DFT results

RuTi/amorphous SiO2 interface by r2SCAN (remark: a learned potential made the glass) -> effective work function 3.94 eV, work function of the parted electrode 3.56 eV, unrelaxed work of separation 2.48 J/m²
Im-3m Mo(111) on I41/a SrMoO4(001) by r2SCAN+rVV10 (remark: this method failed a lab check: work of separation) -> work of separation 1.68 J/m²